First-principles data

Task: estimate the RPBE//r2SCAN+rVV10 result for the ligand transfer F* + Ga(CH3)3 → CH3* + GaF(CH3)2, which hands CH3 to a top Sn atom (originally bonded to 6 F) on (001) SnF4 (1.65 nm² surface cell) (remark: not checked against measurements).
Answer: energy of the most strongly bound state found (relative to the separated reactants) -1.36 eV and reaction energy (from the most strongly bound state found to the separated products) 0.21 eV

Task: estimate the RPBE//r2SCAN+rVV10 result for the ligand transfer F* + SiCl2(CH3)2 → Cl* + SiFCl(CH3)2, which hands Cl to a top Hf atom (originally bonded to 6 F) on amorphous HfF4 (1.39 nm² surface cell) (remark: not checked against measurements; one site of one small amorphous model).
Answer: energy of the most strongly bound state found (relative to the separated reactants) -0.33 eV and reaction energy (from the most strongly bound state found to the separated products) 0.25 eV

Task: estimate the r2SCAN+rVV10 result for the ligand transfer F* + Sn(acac)2 → acac* + SnF(acac), which hands acac to the added Al atom (originally bonded to 5 F) on α-AlF3(01-12) decorated with a single added AlF3 unit (1.92 nm² surface cell) (remark: not checked against measurements).
Answer: energy of the most strongly bound state found (relative to the separated reactants) -3.24 eV

Task: estimate the RPBE//r2SCAN+rVV10 result for the ligand transfer F* + BCl3 → Cl* + BFCl2, which hands Cl to a top In atom (originally bonded to 6 F) on InF3(01-12) (1.17 nm² cell) (remark: not checked against measurements).
Answer: energy of the most strongly bound state found (relative to the separated reactants) -1.15 eV and reaction energy (from the most strongly bound state found to the separated products) 0.40 eV

Q: What does ωB97M-V//r2SCAN+rVV10 give for the ligand transfer F* + B(CH3)3 → CH3* + BF(CH3)2, which hands CH3 to a top Zn atom (originally bonded to 4 F and 1 O) on fluorinated wurtzite ZnO(10-10), with 11.9 F per nm² (1.34 nm² cell) (remark: not checked against measurements; the surface is metastable, as it has a lower form)?
A: The energy of the most strongly bound state found (relative to the separated reactants) is -0.76 eV and the reaction energy (from the most strongly bound state found to the separated products) is 0.74 eV.

Task: estimate the ωB97M-V//r2SCAN+rVV10 result for the ligand transfer F* + SiCl2(CH3)2 → Cl* + SiFCl(CH3)2, which hands Cl to a top Hf atom (originally bonded to 6 F) on amorphous HfOF2 (1.39 nm² surface cell) (remark: not checked against measurements; one site of one small amorphous model).
Answer: energy of the most strongly bound state found (relative to the separated reactants) -1.44 eV and reaction energy (from the most strongly bound state found to the separated products) 1.23 eV

Q: What does ωB97M-V//r2SCAN+rVV10 give for the ligand transfer F* + GaCl3 → Cl* + GaFCl2, which hands Cl to a top La atom (originally bonded to 9 F) on (0001) LaF3 (1.33 nm² surface cell) (remark: not checked against measurements)?
A: The energy of the most strongly bound state found (relative to the separated reactants) is -1.94 eV and the reaction energy (from the most strongly bound state found to the separated products) is 2.09 eV.